Calculated properties

4H-SiC(0001) terminated by one H per top-layer Si atom, after adsorption of 6.1 HF nm⁻², removal of one surface atom as SiF4(g), 0.98 nm² cell
functional: RPBE//r2SCAN+rVV10
remark: not checked against measurements; a rebuilt layer, which a real surface needn't reach; an upper bound; on the hexagonally stacked one of this polytype's two terraces
ΔE_removal at the most favorable site found, with any ligands drawn from the surface: 2.03 eV

monoclinic ZrO2, Ti_Zr-F_i complex, in its lowest form at each charge
functional: r2SCAN meta-GGA
remark: not checked against measurements
double acceptor level (-1/-2) above E_v: 3.47 eV
∂(ε(-1/-2) − E_VBM)/∂P: 22 meV/GPa
pressure coefficient of E_C − ε(-1/-2): -22 meV/GPa

bare monoclinic HfO2(-111), ligand transfer O* + SOF2 → O-SOF* + F*, which hands F to a top Hf atom (originally bonded to 6 O), 1.31 nm² cell
functional: transition-state theory on HSE06-D3(BJ)//r2SCAN+rVV10
remark: not checked against measurements
log10 of the unimolecular rate constant in s⁻¹ at 150 °C, adsorbed state to transition state: 11.9
log10 of the unimolecular rate constant in s⁻¹ at 250 °C, adsorbed state to transition state: 12.1
log10 of the unimolecular rate constant in s⁻¹ at 350 °C, adsorbed state to transition state: 12.1

α-cristobalite SiO2(101) with a single-silanol surface concentration of 4.9 × 10¹⁴ cm⁻², reaction O-H* + SiCl4 + pyridine → O-SiCl3* + pyridine·HCl (first ligand exchange), 1.63 nm² cell
functional: r2SCAN+rVV10
remark: not checked against measurements
E_coads of both molecules prior to reaction, negative for binding: -1.38 eV
overall reaction energy ΔE (isolated reactants → isolated products): -0.86 eV
ΔE from infinitely separated reactants to infinitely separated products for the best of the sites tested: -1.06 eV
reaction energy from isolated reactants to adsorbed products (before desorption): -2.13 eV
desorption energy of the gaseous byproduct: 1.27 eV

In-Gd co-doped h-BN-like AlN (4.17% In, 4.17% Gd of cation sites), constrained to be planar, stress-free, one quasi-random Al44In2Gd2N48 cell
functional: r2SCAN+rVV10
volume/cation: 20.49 Å^3
c/a lattice parameter ratio: 1.272

In-Zn-O in the amorphous phase (In:Zn at. ratio 5:1), O atom (bonded to 4 In; to 3 In without the defect; 2.53 Å from the defect) at an O vacancy with one H 4.1 Å away (charge +1; as H on metal; the missing O was bonded to 4 In; the metals nearest to the vacant site are In at 2.2 Å, In at 2.3 Å, In at 2.5 Å, In at 2.7 Å and Zn at 2.9 Å)
functional: HSE06 on r2SCAN geometries
remark: such values missed their lab check; a learned potential made the glass
¹⁷O quadrupolar coupling constant C_Q: 3.23 MHz

CH3C(O)2CHC(CH)O* + O* → CH3C(O)2CHC(C)O* + OH* step on the (100) surface of Ir
functional: optB88-vdW//rev-vdW-DF2
remark: the same calculation in rev-vdW-DF2 missed its lab check
activation energy relative to the separately adsorbed reactants: 1.06 eV

HCl-modified Ge(100) (4.7 HCl nm⁻² added to the bare p(2×2) buckled-dimer surface), recoil ejection of H from the surface, kick along the outward normal to the H atom, which has 1 H-Ge bond to the surface and lies 0.50 Å below the highest atom, 1.28 nm² cell at 0 K, one trajectory after a recoil of 3.377 eV
functional: r2SCAN molecular dynamics
atomic-sphere magnetic moment of the H at t = 2.26 fs: 0.00 μB
atomic-sphere magnetic moment of the H at t = 5.41 fs: 0.25 μB
atomic-sphere magnetic moment of the H at t = 10.36 fs: 0.34 μB
atomic-sphere magnetic moment of the H at t = 17.68 fs: 0.37 μB

In2O3(001) (bixbyite, Ia-3) with an amorphous Al2O3 overlayer, In atom (bonded to 5 O at 2.10 to 2.39 Å; 2.5 Å from the defect's centre; 1.1 Å into the bixbyite In2O3 from the interface) at an O vacancy (charge +2; 0.1 Å into the amorphous Al2O3 from the interface) in a stack
functional: HSE06 ΔSCF
remark: atoms' shifts narrowly missed their lab check; one small model of the interface; includes a wider rearrangement of the stack
In 3d core-level shift relative to the same atom in the defect-free structure: 1.34 eV

bare Cu(111), W atom (bonded to 5 Cl, and to 3 Cu of the surface) of intact adsorbed WCl5, coverage 1.14 per nm²
functional: RPBE ΔSCF on r2SCAN+rVV10 geometries
remark: not checked against measurements; may be in another magnetic state; less sure for a transition metal in a compound
W 4f7/2 BE shift from W with 6 bonded F neighbors in WF6 vapor (WF of the adsorbate-free surface added): -8.95 eV

gas-phase formation of Al(CH3)2(PH2) and CH4 from Al(CH3)3 and PH3 by protonolysis
functional: PW6B95-D3(BJ)//ωB97X-D3(BJ)
enthalpy of reaction at 298 K: -54.0 kJ mol⁻¹

orthorhombic NiSi (space group #62), P_i, P takes a site of Si and pushes that atom out, under 1 bar of P2, if no compound forms
functional: r2SCAN meta-GGA
remark: not checked against measurements; the lowest interstitial has a host atom off its site, which may take a high barrier to reach; in the undisturbed crystal it would dissolve less, bind to vacancies much more strongly and perhaps move faster
log10 of the phosphorus solubility (atoms per host atom) at 100 °C: -29.3
log10 of the phosphorus solubility (atoms per host atom) at 400 °C: -18.3
log10 of the phosphorus solubility (atoms per host atom) at 800 °C: -13.1

the aqueous cleavage of the Cd-Te bond of Cd(OH)(H2O)2-TeH (a cluster model of CdTe) by water, 3 further explicit waters, in pure water, hydrolysis
functional: r2SCAN-D4/SMD//B3LYP-D4
remark: this method missed its lab check; the metal has fewer neighbors than in many solids, so may react far more easily than its film; the metal may hold too few waters; ωB97M-V's barriers on metals are below measured ones
effective activation Gibbs energy at 25 °C (maximum rise above the lowest preceding minimum, reactants included): 62.2 kJ mol⁻¹
per-bond log10 TST rate (rate in s⁻¹) in water alone at T = 25 °C: 1.9

amorphous InGaZnO4 cooled from the melt at 3 K/ps, Zn atom (bonded to 4 O; 3.90 Å from the defect) at an O vacancy (charge 0; the missing O was bonded to 2 In and 2 Zn; nearest metals In at 1.9 Å, In at 1.9 Å, Zn at 2.2 Å, Zn at 2.3 Å and Ga at 3.4 Å)
functional: r2SCAN meta-GGA
remark: not checked against measurements; a learned potential made the glass; with the core hole its sign may differ
initial-state chemical shift of the Zn 1s binding energy from its mean in the defect-free film: 0.03 eV
initial-state contribution to the Zn 1s binding energy shift, referenced to the same atom with no defect present: -0.23 eV

adsorbed Mo(PF3)6 on tetragonal MoSi2(112) (Si termination, 3.6 I/nm² preadsorbed), 1.65 nm² cell
functional: RPBE//rev-vdW-DF2
remark: the same calculation in rev-vdW-DF2 missed its lab check on clean surfaces
adsorption energy (negative values indicate binding): 0.36 eV
weakening of adsorption relative to the clean surface (positive if weaker): 0.02 eV

isolated V adatom on F-passivated Si(111) with one F per top-layer Si atom
functional: DFT (PBEsol)
remark: the same calculation in r2SCAN+rVV10 missed its lab check on metal adatoms; an idealized termination
atomic adsorption energy with respect to the isolated atom (negative means binding): -2.667 eV